DFT-r2SCAN gives Y₅Sr in Amm2 an elastic constant (C11) of 67.0 GPa, an elastic constant (C12) of 14.8 GPa, an elastic constant (C13) of 15.9 GPa, an elastic constant (C22) of 68.9 GPa, an elastic constant (C23) of 23.1 GPa and an elastic constant (C33) of 66.2 GPa.

DFT-r2SCAN gives CuPd₆Ba₂Si in C2/m a shear modulus of 28.3 GPa, a Young's modulus of 76.1 GPa, a Poisson ratio of 0.35, a density of 7.96 g/cm³, a hydrostatic bulk modulus of 81.3 GPa and a universal anisotropy index of 0.41.